1. amorphous mixed oxide of indium, gallium and zinc in the atomic proportions 3:1:2, O atom (neighbours Ga at 1.82 Å (which has 4 O), In at 2.11 Å (5 O), Zn at 2.18 Å (4 O), In at 2.22 Å (6 O); 1.58 Å from the defect) at an O vacancy (charge +2; the missing O was bonded to 1 In, 2 Ga and 1 Zn; nearest metals Zn at 2.0 Å, In at 2.1 Å, Ga at 2.2 Å, Ga at 2.3 Å and In at 3.7 Å), broadened by 1 eV, energy scale aligned to the experimental peak of ZnO: r²SCAN with a full core hole (remark: not checked against measurements; a learned potential made the glass; includes a lasting rearrangement of the glass) O K-edge XANES peak height (absolute cross section, peak 1 of 2) 1.08 Mb, peak absorption cross section at the oxygen K edge (2nd peak out of 2) 0.80 Mb
2. amorphous mixed oxide of indium, gallium and zinc in the atomic proportions 2:1:1, O atom (neighbours Ga at 1.84 Å (which has 4 O), In at 2.10 Å (5 O), In at 2.17 Å (5 O)), defect-free, melt-quenched sample 1, broadened by 1 eV, energy scale aligned to the experimental peak of ZnO: r²SCAN with a full core hole (remark: not checked against measurements; a learned potential made the glass) O K-edge XANES peak height (absolute cross section, peak 1 of 2) 1.11 Mb, peak absorption cross section at the oxygen K edge (2nd peak out of 2) 0.68 Mb
3. amorphous InGaZnO4 generated with a cooling rate of 3 K/ps, O atom (neighbours Ga at 1.80 Å (which has 4 O), Zn at 1.99 Å (4 O), In at 2.16 Å (6 O)), defect-free, melt-quenched sample 2, broadened by 1 eV, energy scale aligned to the experimental peak of ZnO: r²SCAN with a full core hole (remark: not checked against measurements; a learned potential made the glass) O K-edge XANES peak height (absolute cross section, peak 1 of 3) 1.17 Mb, peak absorption cross section at the oxygen K edge (2nd peak out of 3) 0.82 Mb, oxygen K-edge X-ray absorption cross section at peak 3 of 3 0.41 Mb
4. amorphous mixed oxide of indium, gallium and zinc in the atomic proportions 10:1:1, O atom (neighbours In at 2.04 Å (which has 5 O), In at 2.14 Å (6 O), In at 2.17 Å (6 O)), defect-free cell from quench 3, reconstructed into a lower-energy geometry, 1 eV spectral smearing, energy scale anchored to the experimental peak of ZnO: r²SCAN with a full core hole (remark: not checked against measurements; a learned potential made the glass) O K-edge XANES peak height (absolute cross section, peak 1 of 3) 1.11 Mb, peak absorption cross section at the oxygen K edge (2nd peak out of 3) 0.76 Mb, oxygen K-edge X-ray absorption cross section at peak 3 of 3 0.72 Mb
5. non-crystalline In-Ga oxide of metal composition In:Ga = 1:1, O atom (of a hydroxyl; neighbours Ga at 1.88 Å (which has 4 O), Ga at 2.12 Å (5 O), In at 2.39 Å (6 O); H at 0.999 Å; 1.0 Å from the defect) at interstitial H (charge +1; as a hydroxyl; nearest metals Ga at 2.3 Å, Ga at 2.3 Å, Ga at 2.5 Å, Ga at 2.9 Å and In at 3.2 Å), broadened by 1 eV, energy scale aligned to the experimental peak of ZnO: LAK with a full core hole on r²SCAN geometries (remark: not checked against measurements; a learned potential made the glass) O K-edge XANES peak height (absolute cross section, peak 1 of 3) 0.80 Mb, peak absorption cross section at the oxygen K edge (2nd peak out of 3) 1.30 Mb, oxygen K-edge X-ray absorption cross section at peak 3 of 3 1.17 Mb
6. amorphous In-Ga-Zn oxide (In:Ga:Zn = 4:1:1), O atom (neighbours Zn at 1.97 Å (which has 4 O), Zn at 2.06 Å (4 O), In at 2.13 Å (6 O), In at 2.14 Å (6 O)), defect-free, quenched sample 3, 1 eV broadening, energy scale calibrated to ZnO's measured peak: r²SCAN with half a core hole (remark: not checked against measurements; a learned potential made the glass) O K-edge XANES peak height (absolute cross section, peak 1 of 4) 0.86 Mb, peak absorption cross section at the oxygen K edge (2nd peak out of 4) 1.00 Mb, oxygen K-edge X-ray absorption cross section at peak 3 of 4 0.88 Mb, oxygen K-edge X-ray absorption cross section at peak 4 of 4 0.44 Mb
7. amorphous mixed oxide of indium, gallium and zinc in the atomic proportions 1:3:6, O atom (neighbours Ga at 1.86 Å (which has 4 O), Zn at 1.95 Å (4 O), In at 2.15 Å (5 O)), defect-free, melt-quenched sample 1, broadened by 1 eV, energy scale aligned to the experimental peak of ZnO: r²SCAN with half a core hole (remark: not checked against measurements; a learned potential made the glass) O K-edge XANES peak height (absolute cross section, peak 1 of 4) 0.81 Mb, peak absorption cross section at the oxygen K edge (2nd peak out of 4) 0.81 Mb, oxygen K-edge X-ray absorption cross section at peak 3 of 4 1.02 Mb, oxygen K-edge X-ray absorption cross section at peak 4 of 4 0.58 Mb
8. non-crystalline In-Zn oxide of metal composition In:Zn = 1:3, O atom (neighbours Zn at 1.97 Å (which has 5 O), Zn at 1.98 Å (4 O), Zn at 2.02 Å (5 O), In at 2.21 Å (6 O)), defect-free, melt-quenched sample 1, broadened by 1 eV, energy scale aligned to the experimental peak of ZnO: LAK with a full core hole on r²SCAN geometries (remark: not checked against measurements; a learned potential made the glass) O K-edge XANES peak height (absolute cross section, peak 1 of 5) 0.94 Mb, peak absorption cross section at the oxygen K edge (2nd peak out of 5) 0.81 Mb, oxygen K-edge X-ray absorption cross section at peak 3 of 5 0.80 Mb, oxygen K-edge X-ray absorption cross section at peak 4 of 5 0.63 Mb, oxygen K-edge X-ray absorption cross section at peak 5 of 5 0.39 Mb
9. Ga2O3 in the amorphous state, O atom (neighbours Ga at 1.80 Å (which has 4 O), Ga at 1.89 Å (6 O), Ga at 2.14 Å (6 O)), defect-free, melt-quenched sample 4, broadened by 1 eV, energy scale aligned to the experimental peak of ZnO: r²SCAN with a full core hole (remark: not checked against measurements; a learned potential made the glass) O K-edge XANES peak height (absolute cross section, peak 1 of 2) 1.26 Mb, peak absorption cross section at the oxygen K edge (2nd peak out of 2) 0.98 Mb
10. amorphous In-Ga oxide (In:Ga = 3:1), O atom (neighbours Ga at 2.01 Å (which has 5 O), In at 2.18 Å (6 O), In at 2.18 Å (5 O), In at 2.19 Å (6 O); 3.07 Å from the defect) at an O vacancy (charge +2; the missing O was bonded to 3 In and 1 Ga; nearest metals Ga at 1.9 Å, In at 2.3 Å, In at 2.5 Å, In at 2.5 Å and In at 3.4 Å), 1 eV broadening, energy scale calibrated to ZnO's measured peak: r²SCAN with a full core hole (remark: not checked against measurements; a learned potential made the glass; includes a lasting rearrangement of the glass) O K-edge XANES peak height (absolute cross section, peak 1 of 3) 1.27 Mb, peak absorption cross section at the oxygen K edge (2nd peak out of 3) 0.55 Mb, oxygen K-edge X-ray absorption cross section at peak 3 of 3 0.87 Mb
11. amorphous mixed oxide of indium, gallium and zinc in the atomic proportions 1:2:1, O atom (neighbours Ga at 1.80 Å (which has 4 O), In at 2.14 Å (6 O), In at 2.15 Å (5 O)), defect-free, melt-quenched sample 1, broadened by 1 eV, energy scale aligned to the experimental peak of ZnO: r²SCAN with a full core hole (remark: not checked against measurements; a learned potential made the glass) O K-edge XANES peak height (absolute cross section, peak 1 of 2) 0.95 Mb, peak absorption cross section at the oxygen K edge (2nd peak out of 2) 0.84 Mb
12. amorphous mixed oxide of indium, gallium and zinc in the atomic proportions 1:3:2, O atom (of a hydroxyl; neighbours Zn at 2.02 Å (which has 4 O), Ga at 2.14 Å (6 O), In at 2.28 Å (5 O); H at 0.972 Å; 0.97 Å from the defect) at interstitial H (charge +1; as a hydroxyl; nearest metals Zn at 2.4 Å, Zn at 2.5 Å, Ga at 2.6 Å, Zn at 2.7 Å and In at 2.7 Å), broadened by 1 eV, energy scale aligned to the experimental peak of ZnO: LAK with a full core hole on r²SCAN geometries (remark: not checked against measurements; a learned potential made the glass) O K-edge XANES peak height (absolute cross section, peak 1 of 3) 1.23 Mb, peak absorption cross section at the oxygen K edge (2nd peak out of 3) 0.91 Mb, oxygen K-edge X-ray absorption cross section at peak 3 of 3 0.56 Mb